First-principles data

formula, system, theory, remark, favoured charge state with the Fermi level at the valence band edge of orthorhombic Hf0.5Zr0.5O2 [e], favoured charge state with the Fermi level at the conduction band edge of orthorhombic Hf0.5Zr0.5O2 [e]
missing oxygen atom with 2 added hydrogen atoms near the interface of o-Hf0.5Zr0.5O2(100) on a-SiO2, at a depth of 1.9 Å in amorphous SiO2 from interface 1, HISS, one site in one model; shallow levels aren't counted; the passivant doesn't stay bonded at the defect; the defect moves or rebonds away from this site, 4, -2